When an In atom (neighbours O at 2.08, 2.11, 2.14, 2.20 and 2.32 Å; nearest metal Zn at 2.76 Å; 3.59 Å from the defect) at an O vacancy with one H 3.9 Å away (charge 0; as H on metal; the missing O was bonded to 1 In, 2 Ga and 1 Zn; the metals nearest to the vacant site are In at 2.0 Å, Zn at 2.3 Å, Zn at 2.4 Å, In at 2.6 Å and Zn at 3.5 Å) in amorphous InGaZnO4 with a low mass density of 5.24 g cm⁻³ is calculated with HSE06 on r²SCAN geometries (remark: not checked against measurements; a learned potential made the glass; it may ionize in a larger cell; this method's Ga and In couplings were 30 to 70% too small in two measured radicals; the isotropic part lacks core polarization; this form is never the stable one in HSE06), the ¹¹⁵In hyperfine tensor average (Axx + Ayy + Azz)/3 is 286 MHz, the smallest-magnitude principal value of the ¹¹⁵In hyperfine tensor is 285 MHz, the second-strongest principal hyperfine coupling to the indium-115 nucleus is 285 MHz and the largest-magnitude eigenvalue of the In-115 hyperfine matrix is 289 MHz.